[ωB97M-V/SMD//B3LYP-D4] intermediate in the aqueous oxidation of the Si-Si bond of SiH2(SiH3)-SiH3 (a cluster model of silicon) by H2O2, 3 further explicit waters, etchant at 1 mol/L, multistep oxidation; at this point: with the bond whole: WBI(Si–Si_leaving) = 0.93, intrinsic atomic orbital partial charge on the central silicon atom = 0.15 e, IAO charge on the leaving Si = 0.54 e
[ωB97M-V/SMD//B3LYP-D4] transition state in the aqueous cleavage of the Si-Si bond of Si(SiH3)2(OH)-SiH3 (a cluster model of silicon) by HCl, 3 further explicit waters, etchant at 1 mol/L, its parts already together, direct path with no adduct; at this point: Si-Cl forms, Si-Si breaks and 2 H transfers: WBI(Si–Si_leaving) = 0.10, intrinsic atomic orbital partial charge on the central silicon atom = 0.80 e, IAO charge on the leaving Si = -0.24 e, forming-bond Si–Cl Wiberg index = 0.81
[ωB97M-V/SMD//B3LYP-D4] the second transition state in the aqueous oxidation of the Si-Si bond of SiH2(OH)-SiH2PH2 (a cluster model of phosphorus-doped silicon) by H2O2, 3 further explicit waters, etchant at 1 mol/L, multistep oxidation; at this point: 2 H transfers: WBI(Si–Si_leaving) = 0.88, intrinsic atomic orbital partial charge on the central silicon atom = 0.93 e, IAO charge on the leaving Si = 0.30 e
[ωB97M-V/SMD//B3LYP-D4] second transition state in the aqueous cleavage of the Si-Si bond of SiH2(OH)-SiF3 (a cluster model of silicon) by water, 3 further explicit waters, in pure water, associative path; at this point: H transfer: WBI(Si–Si_leaving) = 0.71, intrinsic atomic orbital partial charge on the central silicon atom = 1.01 e, IAO charge on the leaving Si = 1.42 e
[ωB97M-V/SMD//B3LYP-D4] intermediate in the aqueous oxidation of the Si-Si bond of SiF-Si across the dimer of a nine-atom cage cut from Si(100) and capped with H (a cluster model of silicon) by H2O2, 3 further explicit waters, etchant at 1 mol/L, multistep oxidation; at this point: adduct: WBI(Si–Si_leaving) = 0.73, intrinsic atomic orbital partial charge on the central silicon atom = 0.77 e, IAO charge on the leaving Si = -0.09 e, Wiberg bond order of the new Si–O bond = 0.59
[ωB97M-V/SMD//B3LYP-D4] the second transition state in the aqueous oxidation of the Si-Si bond of Si(OH)3-SiH3 (a cluster model of silicon) by HO2⁻, 1 further explicit water, etchant at 1 mol/L, multistep oxidation; at this point: Si-O forms, Si-Si breaks, O-O breaks and H transfer: WBI(Si–Si_leaving) = 0.61, intrinsic atomic orbital partial charge on the central silicon atom = 1.64 e, IAO charge on the leaving Si = 0.27 e
[ωB97M-V/SMD//B3LYP-D4] second transition state in the aqueous cleavage of the Si-Si bond of Si(AsH2)(SiH3)(OH)-SiH3 (a cluster model of silicon with arsenic) by OH⁻, 3 further explicit waters, etchant at 1 mol/L, associative path; at this point: Si-Si breaks: WBI(Si–Si_leaving) = 0.14, intrinsic atomic orbital partial charge on the central silicon atom = 1.11 e, IAO charge on the leaving Si = -0.28 e
[ωB97M-V/SMD//B3LYP-D4] the first transition state in the aqueous cleavage of the Si-Si bond of Si(SiH3)(CH3)(OH)-SiH3 (a cluster model of silicon with carbon) by HF, 3 further explicit waters, etchant at 1 mol/L, associative path; at this point: Si-F forms and 2 H transfers: WBI(Si–Si_leaving) = 0.91, intrinsic atomic orbital partial charge on the central silicon atom = 1.03 e, IAO charge on the leaving Si = 0.31 e, forming-bond Si–F Wiberg index = 0.24